Calculated properties

With r2SCAN+rVV10 on rescaled PBEsol geometries, we obtain for atomic O_ads on the (110) face of AlRu (space group Pm-3m) (O line density of one atom per 10.3 Å of ledge, unreconstructed vicinal (5 4 -1) face with ledges along [1-11] and terraces 10.9 Å across) (remark: this method missed its lab check; run without spin, though a magnetic state may lie lower) a binding energy to the step (from its best terrace site to its best step site, positive if it gathers at steps) of 0.06 eV, a change in the step energy per length (on moving the O from the terrace to the step) of -5 meV/Å, a log10 of the ratio of its best step site's occupancy to its best terrace site's (dilute Boltzmann estimate at 25 °C) of 0.9, a log10 of the ratio of its best step site's occupancy to its best terrace site's (dilute Boltzmann estimate at 200 °C) of 0.6 and a log10 of the ratio of its best step site's occupancy to its best terrace site's (dilute Boltzmann estimate at 400 °C) of 0.4.

With PBEsol, we obtain for the solute Al on the (111) surface of Ir (space group Fm-3m) (unreconstructed, with the B step (close-packed, with a triangular microfacet), on the vicinal (332) surface with terraces 12.5 Å wide, one Al per 8.1 Å of step) (remark: the same calculation in r2SCAN+rVV10 missed its lab check) a binding energy to the step (from its best terrace site to its best step site, positive if it gathers at steps) of 0.50 eV, a change in the step energy per length (on moving the Al from the terrace to the step) of -62 meV/Å, a log10 of the ratio of its best step site's occupancy to its best terrace site's (dilute Boltzmann estimate at 25 °C) of 8.5, a log10 of the ratio of its best step site's occupancy to its best terrace site's (dilute Boltzmann estimate at 200 °C) of 5.4 and a log10 of the ratio of its best step site's occupancy to its best terrace site's (dilute Boltzmann estimate at 400 °C) of 3.8.

Calculations on a foreign Ag atom on the (111) crystal face of Rh (space group Fm-3m) (unreconstructed stepped (332) surface with 12.3 Å wide terraces separated by close-packed, {111}-microfaceted B steps, one Ag every 8.0 Å along the step direction) with PBEsol (remark: the same calculation in r2SCAN+rVV10 missed its lab check) yield a binding energy to the step (from its best terrace site to its best step site, positive if it gathers at steps) of 0.38 eV, a change in the step energy per length (on moving the Ag from the terrace to the step) of -47 meV/Å, a log10 of the ratio of its best step site's occupancy to its best terrace site's (dilute Boltzmann estimate at 25 °C) of 6.3, a log10 of the ratio of its best step site's occupancy to its best terrace site's (dilute Boltzmann estimate at 200 °C) of 4.0 and a log10 of the ratio of its best step site's occupancy to its best terrace site's (dilute Boltzmann estimate at 400 °C) of 2.8.

Calculations on the solute Pd on the (111) surface of Cu (space group Fm-3m) (unreconstructed, with the B step (close-packed, with a triangular microfacet), on the vicinal (332) surface with terraces 11.7 Å wide, one Pd per 7.6 Å of step) with PBEsol (remark: the same calculation in r2SCAN+rVV10 missed its lab check; the binding is too near zero to tell its sign) yield a binding energy to the step (from its best terrace site to its best step site, positive if it gathers at steps) of -0.02 eV, a change in the step energy per length (on moving the Pd from the terrace to the step) of 3 meV/Å, a log10 of the ratio of its best step site's occupancy to its best terrace site's (dilute Boltzmann estimate at 25 °C) of -0.4, a log10 of the ratio of its best step site's occupancy to its best terrace site's (dilute Boltzmann estimate at 200 °C) of -0.2 and a log10 of the ratio of its best step site's occupancy to its best terrace site's (dilute Boltzmann estimate at 400 °C) of -0.2.